Task: estimate the CCSD(T) with measured sublimation enthalpies result for the reaction Mo(N(CH3)2)4(g) + 8 N2O(g) → Mo(s) + 8 CO(g) + 12 H2(g) + 10 N2(g).
Answer: reaction enthalpy at 298 K -17.81 eV